[PBEsol+DMFT] tetragonal CaNiN (P4/mmm), -1.6% strain applied along the [001] axis: computed bandgap energy = 0.00 eV
[HISS] TaRuCu3Pt (Cc): computed bandgap energy = 0.00 eV
[r2SCAN meta-GGA] tetragonal ordered CdS0.2Se0.6Te0.2 (I4mm): computed bandgap energy = 0.00 eV
[HSE06+D3(BJ)] orthorhombic NOF (P212121) (remark: doubtful: it relaxed to a cell whose proportions differ from the given one's by over 8%): computed bandgap energy = 5.31 eV